{"compound": "gaseous TaI2", "system": "name: tantalum diiodide", "method": "binary-encounter-Bethe (BEB) theory on G0W0 levels//ωB97X-D3(BJ)", "remark": "not checked against measurements; a ground state's spin is unsure", "electron-impact ionization rate constant (Maxwellian EEDF, T_e = 2 eV) [m³/s]": 1.3e-15, "electron-impact ionization rate constant (Maxwellian EEDF, T_e = 3 eV) [m³/s]": 8.2e-15, "electron-impact ionization rate constant (Maxwellian EEDF, T_e = 5 eV) [m³/s]": 4.1e-14, "electron-impact ionization rate constant (Maxwellian EEDF, T_e = 10 eV) [m³/s]": 1.7e-13}